Simulation summary

[r2SCAN+rVV10] non-crystalline InGaZnO4 carrying 6.9 OH per nm² of surface, surface O atom (bonded to H and Ga, and to Hf of the adsorbate; 0.7 Å below the adsorbate-free surface's top heavy atom) beside intact adsorbed HfCl4, coverage 0.86 per nm² (remark: one small patch, and a learned potential made the glass; the surface is metastable, as it has a lower form; a bond of the surface opens): bond length O-H = 0.97 Å, bond length O-Ga = 1.85 Å, bond length O-Hf (to the adsorbate) = 2.20 Å